Calculated properties

[r²SCAN+rVV10] HgCdRe2O8 (C2/m, monoclinic): Vzz at the Re nucleus = 0.49 ×10²¹ V/m², asymmetry parameter of the electric field gradient at Re = 0.16
[r²SCAN] LaRhIrSb2 (P4/nmm): Vzz at the Ir nucleus = -4.87 ×10²¹ V/m², asymmetry parameter of the electric field gradient at Ir = 0.00, Ir quadrupolar coupling constant CQ (absolute value) = 96.1 MHz, highest-frequency Ir NQR line = 48.1 MHz
[r²SCAN] Hf4MoIr3 (I4/mmm, tetragonal): Vzz at the Hf nucleus = -2.87 ×10²¹ V/m², asymmetry parameter of the electric field gradient at Hf = 0.64, Hf quadrupolar coupling constant CQ (absolute value) = 234 MHz, highest-frequency Hf NQR line = 48.0 MHz
[r²SCAN] FeIrAs4 (P2/m, monoclinic): Vzz at the Ir nucleus = 32.4 ×10²¹ V/m², asymmetry parameter of the electric field gradient at Ir = 0.58, Ir quadrupolar coupling constant CQ (absolute value) = 640 MHz, highest-frequency Ir NQR line = 338 MHz
[r²SCAN] PdPtBi (C2/m, monoclinic): Vzz at the Pt nucleus = -1.52 ×10²¹ V/m², asymmetry parameter of the electric field gradient at Pt = 0.67
[r²SCAN] Pd3Au2Ga8 (Cmmm, orthorhombic): Vzz at the Au nucleus = 6.05 ×10²¹ V/m², asymmetry parameter of the electric field gradient at Au = 0.08, Au quadrupolar coupling constant CQ (absolute value) = 80.0 MHz, highest-frequency Au NQR line = 40.0 MHz
[r²SCAN] TaPt9Al2 (P4/mmm, tetragonal): Vzz at the Ta nucleus = 0.43 ×10²¹ V/m², Ta quadrupolar coupling constant CQ (absolute value) = 33.0 MHz, highest-frequency Ta NQR line = 7.08 MHz
[r²SCAN] YPt2Si2 (Fmmm, orthorhombic): Vzz at the Pt nucleus = 7.94 ×10²¹ V/m², asymmetry parameter of the electric field gradient at Pt = 0.43, Vzz at the Si nucleus = -0.62 ×10²¹ V/m², asymmetry parameter of the electric field gradient at Si = 0.70
[r²SCAN] Ca2Pt3Ga (R-3m, rhombohedral): Vzz at the Pt nucleus = -25.1 ×10²¹ V/m², asymmetry parameter of the electric field gradient at Pt = 0.72
[r²SCAN] BaIr2Sn2 (I4/mmm, tetragonal): Vzz at the Ir nucleus = -4.14 ×10²¹ V/m², asymmetry parameter of the electric field gradient at Ir = 0.00
[r²SCAN] La6IrSn2 (P-62m): Vzz at the Ir nucleus = 18.0 ×10²¹ V/m², asymmetry parameter of the electric field gradient at Ir = 0.07, Ir quadrupolar coupling constant CQ (absolute value) = 355 MHz, highest-frequency Ir NQR line = 178 MHz, Vzz at the Sn nucleus = 2.18 ×10²¹ V/m², asymmetry parameter of the electric field gradient at Sn = 0.47
[r²SCAN] Pt4GeSi (P4/mmm, tetragonal): Vzz at the Pt nucleus = 12.7 ×10²¹ V/m², asymmetry parameter of the electric field gradient at Pt = 0.16
[r²SCAN] HfRhAuZn (I-4m2, tetragonal): Vzz at the Au nucleus = -1.64 ×10²¹ V/m², asymmetry parameter of the electric field gradient at Au = 0.00, Au quadrupolar coupling constant CQ (absolute value) = 21.7 MHz, highest-frequency Au NQR line = 10.9 MHz
[r²SCAN] Cu2Au2Ga (C2/c, monoclinic): Vzz at the Au nucleus = -11.9 ×10²¹ V/m², asymmetry parameter of the electric field gradient at Au = 0.55
[r²SCAN] Ta6Mo5Pt (Immm, orthorhombic): Vzz at the Pt nucleus = 4.97 ×10²¹ V/m², asymmetry parameter of the electric field gradient at Pt = 0.28
[r²SCAN] Sr2Ni3PtGe4 (P-4m2, tetragonal): Vzz at the Pt nucleus = 5.29 ×10²¹ V/m², asymmetry parameter of the electric field gradient at Pt = 0.00
[r²SCAN] BaPt2GaSn (P4/nmm): Vzz at the Sn nucleus = 0.14 ×10²¹ V/m²
[r²SCAN] Pd3AuGa (P-1): Vzz at the Au nucleus = 7.22 ×10²¹ V/m², asymmetry parameter of the electric field gradient at Au = 0.97, Au quadrupolar coupling constant CQ (absolute value) = 95.5 MHz, highest-frequency Au NQR line = 54.7 MHz
[r²SCAN] Pd4Au2Zn3 (C2/m): Vzz at the Au nucleus = -1.99 ×10²¹ V/m², asymmetry parameter of the electric field gradient at Au = 0.37, Au quadrupolar coupling constant CQ (absolute value) = 26.3 MHz, highest-frequency Au NQR line = 13.4 MHz
[r²SCAN+rVV10] Rb2CuAuBr2Cl4 (I4/mmm, tetragonal): Vzz at the Au nucleus = -0.82 ×10²¹ V/m², asymmetry parameter of the electric field gradient at Au = 0.00, Au quadrupolar coupling constant CQ (absolute value) = 10.8 MHz, highest-frequency Au NQR line = 5.41 MHz
[r²SCAN+rVV10] beta-Cu2HgI4 (I-42m): Vzz at the Hg nucleus = -0.87 ×10²¹ V/m², asymmetry parameter of the electric field gradient at Hg = 0.00
[r²SCAN] YMg4Pt (Pmma): Vzz at the Pt nucleus = -7.70 ×10²¹ V/m², asymmetry parameter of the electric field gradient at Pt = 0.60
[r²SCAN+rVV10] YAuSnTe3 (Cmcm, orthorhombic): Vzz at the Au nucleus = 4.80 ×10²¹ V/m², asymmetry parameter of the electric field gradient at Au = 0.43, Au quadrupolar coupling constant CQ (absolute value) = 63.5 MHz, highest-frequency Au NQR line = 32.7 MHz
[r²SCAN] La6RuIr2Pt (R3, rhombohedral): Vzz at the Pt nucleus = -13.7 ×10²¹ V/m², asymmetry parameter of the electric field gradient at Pt = 0.00
[r²SCAN] Ca5Pt2Sn (I4/mcm, tetragonal): Vzz at the Pt nucleus = -19.4 ×10²¹ V/m², asymmetry parameter of the electric field gradient at Pt = 0.03
[r²SCAN+rVV10] MnAu3Te4 (P-43m): Vzz at the Au nucleus = -2.73 ×10²¹ V/m², asymmetry parameter of the electric field gradient at Au = 0.00, Au quadrupolar coupling constant CQ (absolute value) = 36.1 MHz, highest-frequency Au NQR line = 18.0 MHz
[r²SCAN] Ag7Au3Al (P3m1, trigonal): Vzz at the Au nucleus = 11.5 ×10²¹ V/m², asymmetry parameter of the electric field gradient at Au = 1, Au quadrupolar coupling constant CQ (absolute value) = 152 MHz, highest-frequency Au NQR line = 87.7 MHz
[r²SCAN] RhIr6Pt (P4/mmm): Vzz at the Pt nucleus = 0.70 ×10²¹ V/m², asymmetry parameter of the electric field gradient at Pt = 0.00
[r²SCAN] CrIr2Zn2 (I4/mmm): Vzz at the Ir nucleus = -1.60 ×10²¹ V/m², asymmetry parameter of the electric field gradient at Ir = 0.10
[r²SCAN] TiMoPt2 (P4/mmm, tetragonal): Vzz at the Mo nucleus = 2.58 ×10²¹ V/m²
[r²SCAN] HfNiAu (I4mm): Vzz at the Au nucleus = -18.9 ×10²¹ V/m², asymmetry parameter of the electric field gradient at Au = 0.00, Au quadrupolar coupling constant CQ (absolute value) = 250 MHz, highest-frequency Au NQR line = 125 MHz
[r²SCAN] Lu4Ir7Ge6 (Im-3m, cubic): Vzz at the Ge nucleus = -0.09 ×10²¹ V/m²